First-principles data

crystal; space group; case; theory; remark; ionisation energy [eV]; measured
monoclinic arsenic(III) selenide; P2₁/c, #14; sheet, 1 layer; r²SCAN+rVV10; -; 5.7; -
Li₂NbO₆Ta; Amm2, #38; (0 1 0) face, 6.6 Å film; GGA-PBEsol; -; 7.8; -
Nb₂Se₃; P2₁/m, #11; (0 1 0) face, 5.2 Å film; LDA; -; 5.0; -
As₂Ga₃Sb; P3m1, #156; (112̄0) face, 4.1 Å film; PBE+D3(BJ); -; 5.0; -
AgLiSe; P2₁, #4; (1 0 0) face, 8.2 Å film; vdW-DF-cx; -; 5.1; -
zinc-blende aluminium nitride; -; (1 1 0) face, 9.3 Å film; PBEsol+D3; -; 5.7; AlN (P63mc): ionisation energy = 9.5 eV (air-exposed epitaxial film, unchanged after sputter and anneal, synchrotron ARUPS)
BiSbS3; -; sheet; AM05; -; 5.9; -
InGaSe2; P3m1; sheet, 3 layers; r²SCAN+D4; doubtful; 6.0; -
Sb2Te3; R-3m; sheet, 1 layer; r²SCAN+rVV10; -; 5.0; -
AlBN₂; P3m1, #156; (112̄0) face, 7.1 Å film; HSE06@PBE; -; 5.8; -
ordered Mg₀.₅Zn₀.₅O; -; (110) film, about 8 Å thick ({100} on the underlying cubic axes), with Sn for the outermost Zn; HSE06@PBE; -; 5.8; -
C₂FSc₃; P3̄m1, #164; (112̄0) face, 8.3 Å film; HSE; -; 3.5; -